* a shorted capacitor of wurtzite Al0.67Sc0.33N (0001) between Pt(111) electrodes, 8 cation planes thick, ordered alloy with zigzag chains of the rarer cation, fcc Pt strained to fit the film, abrupt single-domain model, polarized from bottom to top, with one added N atom in the layer of cation plane 2 from the bottom, one per 55 Å², neutral cell, planes counted from the interface that the polarization points away from: r2SCAN+rVV10 (remark: not checked against measurements) N(EF) in cation plane 1 0.045 per eV per cation, N(EF) in cation plane 2 0.035 per eV per cation, N(EF) in cation plane 3 0.016 per eV per cation, N(EF) in cation plane 4 0.0013 per eV per cation, N(EF) in cation plane 5 0.00078 per eV per cation, N(EF) in cation plane 6 0.00090 per eV per cation
* a shorted capacitor of polar (Pca21) Hf0.5Zr0.5O2 (111) between Ir(111) electrodes, 6 cation planes thick, ordered alloy, fcc Ir strained to fit the film, abrupt single-domain model, polarization counted from cubic fluorite, polarized from bottom to top, with one O vacancy just under cation plane 6 from the bottom (by its place in the cubic fluorite), on a site that is threefold in the bulk, one per 45 Å², neutral cell, planes counted from the interface that the polarization points away from: r2SCAN+rVV10 (remark: not checked against measurements; the vacancy moved to another sort of site, and these values are for that one) N(EF) in cation plane 1 0.051 per eV per cation, N(EF) in cation plane 2 0.0031 per eV per cation, N(EF) in cation plane 3 0.00018 per eV per cation, N(EF) in cation plane 4 0.00022 per eV per cation, N(EF) in cation plane 5 0.0046 per eV per cation, N(EF) in cation plane 6 0.091 per eV per cation
* short-circuited TiN(111)/Al0.67Sc0.33N(0001)/TiN(111) capacitor with a wurtzite film and Ti-terminated electrodes, 8 cation planes thick, ordered alloy with zigzag chains of the rarer cation, rock-salt TiN strained to fit the film, single domain, with Ga in place of all the outermost cations at its top interface, polarized toward the top interface, planes counted from the interface that the polarization points away from: r2SCAN+rVV10 (remark: not checked against measurements; the electrode is strained by up to 5.6%; an interface reacted) N(EF) in cation plane 1 0.063 per eV per cation, N(EF) in cation plane 2 0.0082 per eV per cation, N(EF) in cation plane 3 0.0011 per eV per cation, N(EF) in cation plane 4 0.00021 per eV per cation, N(EF) in cation plane 5 0.00047 per eV per cation, N(EF) in cation plane 6 0.0021 per eV per cation
* a shorted capacitor of tetragonal (P4mm) PbTiO3 (001) between O-ended IrO2(110) electrodes, 11 cation planes thick, ending in TiO2, rutile IrO2 strained to fit the film, abrupt single-domain model, planes counted from the interface that the polarization points away from: r2SCAN+rVV10 (remark: not checked against measurements; an electrode reconstructed) N(EF) in cation plane 1 0.023 per eV per cation, N(EF) in cation plane 2 0.0069 per eV per cation, N(EF) in cation plane 3 0.00086 per eV per cation, N(EF) in cation plane 4 0.00039 per eV per cation, N(EF) in cation plane 5 4.1e-05 per eV per cation, N(EF) in cation plane 6 3e-05 per eV per cation
* a shorted capacitor of monoclinic (P21/c) Hf0.5Zr0.5O2 (001) between N-ended TiN(111) electrodes, 8 cation planes thick, ordered alloy, clamped to the polar phase's lattice, twofold axis a along the polar phase's long axis, rock-salt TiN strained to fit the film, abrupt single-domain model, planes counted from an interface, mean of both sides: r2SCAN+rVV10 (remark: not checked against measurements; an electrode reconstructed) N(EF) in cation plane 1 0.00495 per eV per cation, N(EF) in cation plane 2 4.75e-05 per eV per cation, N(EF) in cation plane 3 2.8e-06 per eV per cation, N(EF) in cation plane 4 2e-07 per eV per cation
* short-circuited RuAl(001)/Ga0.67Sc0.33N(0001)/RuAl(001) capacitor with a wurtzite film and Al-terminated electrodes, 8 cation layers, chemically ordered alloy with zigzag chains of the minority cation, CsCl-structured RuAl strained to fit the film, sharp single-domain model, layers numbered in the direction of the polarization: r2SCAN+rVV10 (remark: not checked against measurements) N(EF) in cation plane 1 0.020 per eV per cation, N(EF) in cation plane 2 0.0022 per eV per cation, N(EF) in cation plane 3 0.00029 per eV per cation, N(EF) in cation plane 4 0.00011 per eV per cation, N(EF) in cation plane 5 0.00052 per eV per cation, N(EF) in cation plane 6 0.0026 per eV per cation
* W/o-ZrO2/W stack in short circuit ((001)-oriented Pca2_1 film, (110)-oriented metal), 8 cation planes thick, bcc W strained to fit the film, abrupt single-domain model, polarization counted from cubic fluorite, with 1/2 N added for each outermost cation at its top interface, polarized away from the top interface, planes counted from the interface that the polarization points away from: r2SCAN+rVV10 (remark: not checked against measurements) N(EF) in cation plane 1 0.068 per eV per cation, N(EF) in cation plane 2 0.0039 per eV per cation, N(EF) in cation plane 3 0.00018 per eV per cation, N(EF) in cation plane 4 1.8e-05 per eV per cation, N(EF) in cation plane 5 4.3e-05 per eV per cation, N(EF) in cation plane 6 0.00055 per eV per cation
* shorted capacitor of tetragonal (P42/nmc) Hf0.5Zr0.5O2 (100) between O-ended IrO2(100) electrodes, 8 cation planes thick, ordered alloy, clamped to the polar phase's lattice, pseudocubic indices, fourfold axis in the plane along the polar phase's long axis, rutile IrO2 strained to fit the film, abrupt single-domain model, planes counted from an interface, mean of both sides: r2SCAN+rVV10 (remark: not checked against measurements; an electrode reconstructed) N(EF) in cation plane 1 0.0405 per eV per cation, N(EF) in cation plane 2 0.00265 per eV per cation, N(EF) in cation plane 3 0.00022 per eV per cation, N(EF) in cation plane 4 1.85e-05 per eV per cation
* short-circuited RuAl(110)/Hf0.5Zr0.5O2(001)/RuAl(110) capacitor with a ferroelectric Pca2_1 film, 8 cation planes thick, ordered alloy, CsCl-type RuAl strained to fit the film, abrupt single-domain model, polarization counted from cubic fluorite, with 1/2 O added for each outermost cation at its top interface, polarized toward the top interface, planes counted from the interface that the polarization points away from: r2SCAN+rVV10 (remark: not checked against measurements) N(EF) in cation plane 1 0.063 per eV per cation, N(EF) in cation plane 2 0.0032 per eV per cation, N(EF) in cation plane 3 0.00023 per eV per cation, N(EF) in cation plane 4 1.8e-05 per eV per cation, N(EF) in cation plane 5 2.1e-05 per eV per cation, N(EF) in cation plane 6 0.00029 per eV per cation
* short-circuited metal-insulator-metal stack (metal: W(110), insulator: wurtzite Ga0.67Sc0.33N(0001)), 8 cation planes thick, ordered alloy with zigzag chains of the rarer cation, bcc W strained to fit the film, single domain, planes counted from the interface that the polarization points away from: r2SCAN+rVV10 (remark: not checked against measurements; an interface reacted) N(EF) in cation plane 1 0.059 per eV per cation, N(EF) in cation plane 2 0.0046 per eV per cation, N(EF) in cation plane 3 0.00069 per eV per cation, N(EF) in cation plane 4 0.00012 per eV per cation, N(EF) in cation plane 5 0.00021 per eV per cation, N(EF) in cation plane 6 0.0019 per eV per cation
* W/o-HfO2/W stack in short circuit ((001)-oriented Pca2_1 film, (110)-oriented metal), 8 cation planes thick, bcc W strained to fit the film, abrupt single-domain model, polarization counted from cubic fluorite, with 1 O added for each outermost cation at its top interface, polarized toward the top interface, planes counted from the interface that the polarization points away from: r2SCAN+rVV10 (remark: not checked against measurements) N(EF) in cation plane 1 0.11 per eV per cation, N(EF) in cation plane 2 0.0062 per eV per cation, N(EF) in cation plane 3 0.00031 per eV per cation, N(EF) in cation plane 4 2.1e-05 per eV per cation, N(EF) in cation plane 5 1.7e-05 per eV per cation, N(EF) in cation plane 6 0.00020 per eV per cation
* short-circuited capacitor of (001)-oriented monoclinic HfO2 (space group P21/c) with (110)-oriented iridium electrodes, 8 cation planes thick, clamped to the polar phase's lattice, twofold axis a along the polar phase's long axis, fcc Ir strained to fit the film, abrupt single-domain model, planes counted from an interface, mean of both sides: r2SCAN+rVV10 (remark: not checked against measurements) N(EF) in cation plane 1 0.066 per eV per cation, N(EF) in cation plane 2 0.0041 per eV per cation, N(EF) in cation plane 3 0.00024 per eV per cation, N(EF) in cation plane 4 1.6e-05 per eV per cation
* a shorted capacitor of tetragonal (P4mm) BaTiO3 (001) between Pt(001) electrodes, 17 cation planes thick, ending in TiO2, fcc Pt strained to fit the film, abrupt single-domain model, with Hf in place of all the outermost cations at its top interface, polarized toward the top interface, planes counted from the interface that the polarization points away from: r2SCAN+rVV10 (remark: not checked against measurements) N(EF) in cation plane 1 0.12 per eV per cation, N(EF) in cation plane 2 0.0083 per eV per cation, N(EF) in cation plane 3 0.0080 per eV per cation, N(EF) in cation plane 4 0.00018 per eV per cation, N(EF) in cation plane 5 0.00034 per eV per cation, N(EF) in cation plane 6 5e-06 per eV per cation
* short-circuited metal-insulator-metal stack (metal: Mo(110), insulator: wurtzite Al0.67Sc0.33N(0001)), 8 cation planes thick, ordered alloy with zigzag chains of the rarer cation, bcc Mo strained to fit the film, abrupt single-domain model, with 1/3 N removed for each outermost cation at its top interface, polarized away from the top interface, planes counted from the interface that the polarization points away from: r2SCAN+rVV10 (remark: not checked against measurements) N(EF) in cation plane 1 0.067 per eV per cation, N(EF) in cation plane 2 0.0070 per eV per cation, N(EF) in cation plane 3 0.00098 per eV per cation, N(EF) in cation plane 4 0.00016 per eV per cation, N(EF) in cation plane 5 0.00025 per eV per cation, N(EF) in cation plane 6 0.0013 per eV per cation
* a shorted capacitor of polar (Pca21) Hf0.5Zr0.5O2 (001) between Mo(110) electrodes, 8 cation planes thick, ordered alloy, bcc Mo strained to fit the film, abrupt single-domain model, polarization counted from cubic fluorite, with Al in place of the metal of the electrode's first plane at its top interface, polarized toward the top interface, planes counted from the interface that the polarization points away from: r2SCAN+rVV10 (remark: not checked against measurements) N(EF) in cation plane 1 0.11 per eV per cation, N(EF) in cation plane 2 0.0079 per eV per cation, N(EF) in cation plane 3 0.00049 per eV per cation, N(EF) in cation plane 4 6.5e-05 per eV per cation, N(EF) in cation plane 5 0.00019 per eV per cation, N(EF) in cation plane 6 0.0020 per eV per cation
* metal–insulator–metal stack (P42/nmc HfO2 (100) film, TiN (111) electrodes with N termination, short-circuited), 8 cation planes thick, clamped to the polar phase's lattice, pseudocubic indices, fourfold axis in the plane along the polar phase's long axis, rock-salt TiN strained to fit the film, abrupt single-domain model, planes counted from an interface, mean of both sides: r2SCAN+rVV10 (remark: not checked against measurements; an electrode reconstructed) N(EF) in cation plane 1 0.013 per eV per cation, N(EF) in cation plane 2 8.6e-05 per eV per cation, N(EF) in cation plane 3 6.5e-06 per eV per cation, N(EF) in cation plane 4 6e-07 per eV per cation